Computed values

r2SCAN gives TiIrCuZn [F-43m, cubic] a mean Ti Bader volume of 9.2 Å3, a mean Ir Bader volume of 21.6 Å3, a mean Cu Bader volume of 12.9 Å3 and a mean Zn Bader volume of 11.4 Å3.
r2SCAN gives VMoRh [P4/nmm] a mean imaginary part of the interband dielectric function from 800 to 2500 nm of 58.
r2SCAN+rVV10 gives tetraindium triselenide (In4Se3) [Pnnm, orthorhombic] an energy separation ΔE to the next valence band of 0.23 eV.
r2SCAN gives KNa4Cu3F12 [Im-3, cubic] a copper electric field gradient (EFG) asymmetry parameter of 0.07, an absolute value of the nuclear quadrupole coupling constant of copper of 81.1 MHz, a highest Cu NQR frequency of 40.6 MHz, a principal component of the electric field gradient at the fluorine site of 12.6 ×10²¹ V/m² and a fluorine electric field gradient (EFG) asymmetry parameter of 0.15.
r2SCAN predicts that Sc3P2Se [P-3m1] has a mean Sc Bader volume of 10.8 Å3, a mean P Bader volume of 27.2 Å3 and a mean Se Bader volume of 29.2 Å3.
r2SCAN predicts that Hf2Fe2CoRhAl2 [P-4m2] has a Pugh's ratio B/G of 1.55, a longitudinal sound velocity of 5.95 km/s, a vt of 3.50 km/s, a mean sound velocity vm of 3.88 km/s, a Debye temperature θD of 482 K and a minimum phonon thermal conductivity of 1.3 W m-1 K-1.
r2SCAN gives ScMgHf2N [P4/mmm] a 3d orbital population per Sc atom (occupied states) of 1.9, an occupied Sc 3d band center relative to the Fermi level of -1.75 eV, a 5d orbital population per Hf atom (occupied states) of 3.1, an occupied Hf 5d band center relative to the Fermi level of -1.98 eV, a 2p orbital population per N atom (occupied states) of 4.1 and an occupied N 2p band center relative to the Fermi level of -5.11 eV.
r2SCAN gives K3Gd(BO3)2 [Pnnm, orthorhombic] an avg. Bader charge (K) of 0.85 e, an avg. Bader charge (Gd) of 2.21 e, an avg. Bader charge (B) of 2.39 e and an avg. Bader charge (O) of -1.59 e.
r2SCAN predicts that scandium orthovanadate (ScVO4) [P21/c, monoclinic] has a shortest V–O bond length of 1.81 angstrom and a shortest Sc–O bond length of 2.07 angstrom.
r2SCAN+U gives Sr4CuMn2O9 [P1, triclinic] a mean Sr Bader volume of 16.1 Å3, a mean Cu Bader volume of 11.5 Å3, a mean Mn Bader volume of 6.5 Å3 and a mean O Bader volume of 13.2 Å3.
r2SCAN with spin–orbit coupling gives CoGa2Se4 [P-3m1, trigonal] a local orbital moment on Co for spin quantisation along the c axis of 0.041 Bohr magnetons and an orbital moment of Co for a-axis magnetisation of 0.046 Bohr magnetons.
r2SCAN gives Sr2TiPt4Ga3 [P-4m2, tetragonal] a normalized volume derivative of the magnetic moment, (V/M)(dM/dV) of 1.21 and an incompressibility K of 106 GPa.
r2SCAN+rVV10 gives ThP2O6F2 [P-3m1, trigonal] an electron effective mass for density of states calculations of 7.3 m₀, an effective conduction band density of states (300 K) of 4.9e+20 cm⁻³, an energy offset of the second conduction band from the first of 0.09 eV, a mh of 3.0 m₀, a m*_DOS,h of 2.9 m₀ and a valence-band effective DOS at room temperature of 1.3e+20 cm⁻³.
r2SCAN predicts that Fr2NaEuF6 [Fm-3m, cubic] has a principal component of the electric field gradient at the francium site of -0.24 ×10²¹ V/m², a francium electric field gradient (EFG) asymmetry parameter of 0.00, a principal component of the electric field gradient at the sodium site of -0.041 ×10²¹ V/m², a sodium electric field gradient (EFG) asymmetry parameter of 0.00, an absolute value of the nuclear quadrupole coupling constant of sodium of 0.102 MHz and a highest Na NQR frequency of 0.051 MHz.
HSE06 gives Cu2NiMn3O8 [R-3m, rhombohedral] a calculated E_gap of 0.51 eV.
r2SCAN predicts that IrPtGe2 [Pmn21, orthorhombic] has a C_abs/V of a small sphere in water (400–700 nm) of 9.1 μm²/μm³ and a C_abs/V of a small sphere in water (700–1350 nm) of 3.0 μm²/μm³.
r2SCAN gives SrNbSi2O7 [C2] a 4d orbital population per Nb atom (occupied states) of 2.8, a normalized first moment of the occupied Nb 4d projected density of states about the VBM of -5.01 eV, a 3p orbital population per Si atom (occupied states) of 0.9, a normalized first moment of the occupied Si 3p projected density of states about the VBM of -7.36 eV, a 2p orbital population per O atom (occupied states) of 5.1 and a normalized first moment of the occupied O 2p projected density of states about the VBM of -5.74 eV.
r2SCAN predicts that YScRh2 [Fm-3m, cubic] has a ΔHf of -0.93 eV/atom.
r2SCAN+rVV10 gives C11H17N5O5 [C2] an energy separation ΔE to the next valence band of 0.14 eV.
r2SCAN shifted to the HSE06 gap gives Na3LiZr2S6 [C2/m, monoclinic] a n(0) of 2.43, an optical dielectric constant of 5.92, a refractive index at a wavelength of 589 nm of 2.65, a Δn (long-wavelength limit) of 0.171, a double refraction for 589 nm light of 0.257 and a direct optical absorption onset E_onset at 1 μm⁻¹ of 3.09 eV.
r2SCAN predicts that CaRh4Sn6 [I-42m, tetragonal] has a DOS(EF) of 0.26 per eV per atom.
r2SCAN+U gives CrTiTaO6 [P42nm, tetragonal] an absolute value of the nuclear quadrupole coupling constant of titanium of 9.76 MHz, a highest Ti NQR frequency of 1.95 MHz, a principal component of the electric field gradient at the tantalum site of -15.3 ×10²¹ V/m², a tantalum electric field gradient (EFG) asymmetry parameter of 0.45, an absolute value of the nuclear quadrupole coupling constant of tantalum of 1176 MHz and a highest Ta NQR frequency of 247 MHz.
r2SCAN+rVV10 predicts that C10H12ClNO2 [P-1, triclinic] has an energy separation ΔE to the next valence band of 0.06 eV.
r2SCAN gives LiAsSeS [Pm, monoclinic] an energy separation ΔE to the next valence band of 1.00 eV.
r2SCAN gives Mg6GaSn2 [Immm, orthorhombic] an avg. Bader charge (Mg) of 1.49 e, an avg. Bader charge (Ga) of -3.16 e and an avg. Bader charge (Sn) of -2.88 e.
HSE06 gives Tl3PaTe4 [Cmmm, orthorhombic] a calculated E_gap of 0.62 eV.
r2SCAN predicts that Fe2Co [Cmcm, orthorhombic] has a shortest Fe–Co bond length of 2.45 angstrom.
r2SCAN+rVV10 shifted to the HSE06 gap predicts that RbPSe6 [Pca21, orthorhombic] has a refractive index na at 589 nm of 2.79, an index of refraction for b-polarized light (589 nm) of 3.19 and a nc(589 nm) of 2.98.
r2SCAN+rVV10 gives Sr2Au2Bi [Immm, orthorhombic] a 5d orbital population per Au atom (occupied states) of 9.8, an occupied Au 5d band center relative to the Fermi level of -4.87 eV, a 6s orbital population per Bi atom (occupied states) of 1.9, an occupied Bi 6s band center relative to the Fermi level of -11.25 eV, a 6p orbital population per Bi atom (occupied states) of 4.3 and an occupied Bi 6p band center relative to the Fermi level of -2.65 eV.
r2SCAN gives FrGa3 [I-4m2, tetragonal] a stiffness coefficient c11 of 79.7 GPa, a stiffness coefficient c12 of 7.6 GPa, a stiffness coefficient c13 of 11.3 GPa, a stiffness coefficient c33 of 88.6 GPa, a stiffness coefficient c44 of 30.0 GPa and a stiffness coefficient c66 of 17.9 GPa.
r2SCAN gives MgHfRh2 [Fm-3m] a reflectance at a wavelength of 450 nm of 43 %, a reflectance at a wavelength of 550 nm of 27 %, a reflectance at a wavelength of 633 nm of 61 % and a reflectance at a wavelength of 650 nm of 64 %.
r2SCAN+U predicts that PbFeMo2O8 [C2/m, monoclinic] has a depth of the other spin channel's band edge below the valence band maximum of 1.52 eV and an absolute difference between majority- and minority-spin CBM energies of 0.18 eV.